First-principles data

| Compound | Space group | Case | Method | Remark | Surface energy [J/m²] |
|---|---|---|---|---|---|
| rhenium trioxide(10-10) | P6/mmm | 12.3 Å thick layer | HSE12s+SOC | doubtful: it includes the strain energy of another functional's geometry | 1.21 |